formula	symmetry	case	functional	remark	result
SnGe₂O₆	P3̄1m, #162	-	MPB, on r2SCAN with the gap of HSE06	-	shortest anomalous-dispersion wavelength λ_min of a waveguide 595 nm
calcium gallate (110)	Pna2₁, #33	-	DFT (r2SCAN)	may be polar	surface formation energy 1.3 J/m^2
Cs₂CdGeTe₄	C2, #5	-	r2SCAN+rVV10	-	calculated density 4.88 g/cc; E_hull (compound itself excluded from the hull) 13 meV per atom; cohesive energy Ec 2.85 eV/atom
BeCdSi₂P₄ (102)	I4̄, #82	-	DFT (r2SCAN)	-	surface formation energy 0.9 J/m^2
ZrFePo	F-43m	temperature: 300	DFT (r2SCAN)	-	max. principal κL (300 K, BTE, r2SCAN) 16.61 W m⁻¹ K⁻¹; direction-averaged phonon thermal conductivity of the isotopically pure crystal at 300 K from the Boltzmann transport equation with r2SCAN 16.94 W m⁻¹ K⁻¹; 4-phonon to total scattering rate ratio for heat-carrying modes (phonon BTE, r2SCAN, 300 K) 3.3 %; thermal-conductivity-weighted median phonon mean free path at 300 K from r2SCAN BTE calculations 45.8 nm; κL along a at 300 K (BTE, r2SCAN) 16.61 W m⁻¹ K⁻¹; lattice contribution to the thermal conductivity along b at 300 K (Boltzmann transport, r2SCAN meta-GGA) 16.61 W m⁻¹ K⁻¹
NiRh₃Be₁₆Al₄	P4̄3m, #215	-	DFT (r2SCAN)	-	cell volume per atom 9 Å³/atom
Pb2Lu2O5	P-4m2	-	r2SCAN with independent particles and HSE06's gap, at 589 nm	-	refractive-index anisotropy Δn at 589 nm (when below the direct energy gap) 0.005; real part of the refractive index at 589 nm (provided the direct gap exceeds the photon energy) 2.28
chalcopyrite lithium indium telluride	-	-	r2SCAN+rVV10	-	formation energy -0.7 eV/atom
YTiO₃	P1, #1	-	r2SCAN+U	-	G-modulus 65 GPa; Young modulus 170 GPa
CuAgP₄	Pc, #7	-	DFT (r2SCAN)	-	formation energy -0.1 eV/atom
ScS₂	C2/m, #12	temperature: 300	Boltzmann equation in r2SCAN	-	Tr(κL)/3 at 300 K from DFT (r2SCAN) and the Boltzmann transport equation 7.82 W m⁻¹ K⁻¹; smallest principal value of the lattice thermal conductivity tensor at 300 K calculated with the r²SCAN functional 3.73 W m⁻¹ K⁻¹; κL,max/κL,min (r2SCAN, 300 K) 2.7; r2SCAN average phonon linewidth-to-frequency ratio at 300 K 1.6 %; fraction of the phonon thermal conductivity carried by interband tunneling at 300 K (r2SCAN BTE) 2.22 %
V8O8(CO2)F8	P-1	-	r2SCAN+U	-	calculated density 3.73 g/cc; E_hull (compound itself excluded from the hull) 34 meV per atom
Sc₂TcAl (210)	Fm3̄m, #225	-	DFT (r2SCAN)	-	surface formation energy 1.7 J/m^2
Ca₂FeOsO₆	P2₁/c, #14	gap: own, wavelength: 589, thickness: 50	r2SCAN with independent particles and r2SCANh's gap, at 589 nm	-	real part of the refractive index at 589 nm (provided the direct gap exceeds the photon energy) 3.01; refractive-index anisotropy Δn at 589 nm (when below the direct energy gap) 0.056
Cs₂Zn₂As₂Cl	I4/mmm, #139	-	DFT (r2SCAN)	-	cell volume per atom 28 Å³/atom
Nb2ReB2	P4/mbm	-	anisotropic Eliashberg theory in PBEsol	-	superconducting critical temperature Tc (anisotropic Migdal–Eliashberg) 0.6 K
Pt₃B₈S₁₄	P3̄, #147	-	r2SCAN+rVV10	-	formation energy -0.5 eV/atom
CuAu2NbTeSe3	Cm	-	DFT (r2SCAN)	-	B0 35 GPa
Na₄Li₃Mo₃O₁₂Cl	P4̄3n, #218	-	hybrid DFT (HSE06)	-	calculated band-gap energy 6.2 eV
MoReN	P6₃mc, #186	-	DFT (PBEsol)	-	formation energy -0.3 eV/atom
CoBeB3	Pmn21	spin-orbit: if heavy	DFT (r2SCAN)	-	logarithmic average phonon frequency ω_log in r2SCAN, including any spin-orbit correction 33.6 meV; intrinsic London penetration depth from r²SCAN, with any correction for spin-orbit coupling 91 nm; coherence length ξ of the defect-free superconductor from r2SCAN, with any correction for spin-orbit interaction 5 nm; superconducting gap variation across the Fermi surface (r2SCAN, SOC-corrected where applicable) 33 %; electron–phonon coupling constant times mean square phonon energy (r2SCAN, including any spin–orbit correction) 2127 meV²
Sc₃Ti₅N₈	R3̄m, #166	-	isotropic Eliashberg theory in r2SCAN	-	isotropic Eliashberg Tc (r2SCAN) 3.7 K
calcium manganite	Pnma, #62	-	PBEsol, at 300 K with vibrations	-	V(300 K) from PBEsol including phonons 10.21 Å³/atom
NaLaCo₄P₄	P4/mmm, #123	-	DFT (r2SCAN)	-	calculated band-gap energy 0.0 eV